Computed values

compound, case, theory, remark, result
reaction CH3C* → CH3* + C* on Si-terminated HfSi(210) (axes b < c < a), -, RPBE//rev-vdW-DF2, -, reaction barrier measured from the adsorbed reactant 2.01 eV
surface reaction Al(CH3CH(CH2)CH3)Br2(ads) → Al(CH3CH(CH2)CH3)Br(ads) + Br(ads) on Al3Sc(111) with Al/Sc termination, -, r2SCAN+rVV10//rev-vdW-DF2, the same calculation in rev-vdW-DF2 missed its lab check, reaction barrier measured from the adsorbed reactant 0.07 eV; transition-state energy relative to the gas-phase reactant -2.08 eV
the reaction SiCl(CH3)2* → Si(CH3)2* + Cl* on Cu(111), -, optB88-vdW//rev-vdW-DF2, the same calculation in rev-vdW-DF2 missed its lab check, reaction barrier measured from the adsorbed reactant 0.31 eV
HCOOH* → HCOO* + H* on Ir(111) already carrying 11.6 × 10¹⁴ F adatoms/cm², 1.03 nm² cell, RPBE//rev-vdW-DF2, "the barrier may be too high, as the path starts above the reactants' lowest state", "reaction barrier measured from the adsorbed reactant 1.25 eV; activation energy of the reverse reaction from the separately adsorbed products 1.00 eV; change in transition-state energy from the clean surface, with both energies relative to the gas 0.08 eV"
cyclo[CH2CH2CH2CH2CH2CH]* → cyclo[CH2CH2CH2CH2CHCH]* + H* on Ni(111), -, optB88-vdW//rev-vdW-DF2, the same calculation in rev-vdW-DF2 missed its lab check, reaction barrier measured from the adsorbed reactant 0.54 eV
reaction Ta(N(CH3)2)3N* → Ta(N(CH3)2)3* + N* on N-terminated ε-TaN(10-11), -, rev-vdW-DF2, "this method missed its lab check; a lower path, on which other bonds change too, may exist", reaction barrier measured from the adsorbed reactant 2.09 eV
reaction Mo(N(CH3)2)2(NH)* → Mo(N(CH3)2)2N* + H* on Mo/N-terminated β-Mo2N(001), -, r2SCAN+rVV10//rev-vdW-DF2, the same calculation in rev-vdW-DF2 missed its lab check, reaction barrier measured from the adsorbed reactant 0.84 eV
surface decomposition of HCN* to CN* + H* on the Si termination of TaSi2(10-12), -, r2SCAN+rVV10//rev-vdW-DF2, the same calculation in rev-vdW-DF2 missed its lab check; the surface itself rearranges, reaction barrier measured from the adsorbed reactant 1.13 eV; transition-state energy relative to the gas-phase reactant -1.09 eV
"surface reaction CH3N_ads → CH3_ads + N_ads on IrAl(110), Al/Ir termination", -, RPBE//rev-vdW-DF2, -, reaction barrier measured from the adsorbed reactant 1.99 eV
cyclo[CH(CH2CH3)CH2CH2CH2CH2]* → cyclo[C(CH2CH3)CH2CH2CH2CH2]* + H* on Ni-terminated δ-Ni2Si(100) (axes b < a < c), -, optB88-vdW//rev-vdW-DF2, the same calculation in rev-vdW-DF2 missed its lab check, reaction barrier measured from the adsorbed reactant 1.02 eV; transition-state energy relative to the gas-phase reactant 0.03 eV
surface decomposition of Si2Cl6* to SiCl2SiCl3* + Cl* on the Si termination of NiSi2(111), -, RPBE//rev-vdW-DF2, "the reactant is unbound in this method, so this means little", reaction barrier measured from the adsorbed reactant 1.09 eV
formation of CHCC* and an adsorbed hydrogen atom from CHCHC* on silicon-terminated C49-type TiSi2(021) (Miller indices for a < c < b), -, optB88-vdW//rev-vdW-DF2, the same calculation in rev-vdW-DF2 missed its lab check; a much lower path may exist, reaction barrier measured from the adsorbed reactant 1.59 eV